Calculated properties

Q: What does EV93 give for Cs₂Sn₂Br₂Cl₃I (Amm2, no. 38)?
A: The effective mass of electrons is 0.24 m_0.